DFT results

We ran PET-MAD on LiSi3N4 (Cmc21) (temperature: 1600) and found that its thermal expansion anisotropy (α_max − α_min along the cell axes) from 300 K to 1600 K in MD with a universal potential is 7.7 10⁻⁶/K.

We ran r2SCAN on trigonal BeAl2O4 (P-3m1) and found that its crystallographic density Dx is 3.68 g/cm3, its E_compound − E_competing phases is 60 meV/atom and its cohesive energy per atom is 6.36 eV atom⁻¹. When BeAl2O4 (chrysoberyl, Pnma) is measured, the density is 3.73 g/cm³.

When triclinic NbSeF2 (P-1) is calculated with r2SCAN+rVV10, the mean atomic volume is 19.2 Å^3/atom.

When Y4MnFe2AlO12 (P21/c) is calculated with r2SCAN, the mean atomic volume is 11.0 Å^3/atom.

We ran r2SCAN+D4 on monoclinic La2I2Br (C2/m) (remark: the crystal is unstable) and found that its iodine loss energy referenced to the elemental solid is 2.04 eV per I atom.

We ran r2SCAN on orthorhombic Mo3Ag2Si5 (Cccm) and found that its theoretical band gap Eg is 0.00 eV.

We ran r2SCAN on the (112) facet of orthorhombic LaMoO3 (Pnma) and found that its surface energy σ is 1.43 J m-2.

We ran r2SCAN+U on Na3SrCrW2ReO12 (P2/c) and found that its bulk modulus is 157 GPa.

We ran HSE06 on K2LiSb3O9 (Pnn2) and found that its mean atomic volume is 14.2 Å^3/atom.

When monoclinic Bi2WO7 (C2) is calculated with r2SCAN+rVV10, the crystallographic density Dx is 8.58 g/cm3, the E_compound − E_competing phases is 69 meV/atom and the cohesive energy per atom is 4.99 eV atom⁻¹.

When monoclinic InAlSnO4 (C2/m) is calculated with r2SCAN+rVV10, the E_form is -2.23 eV atom⁻¹.

We ran r2SCAN on orthorhombic Rb2KZrSeClF4 (Imm2) and found that its total magnetic moment per atom is 0.00 Bohr magnetons per atom.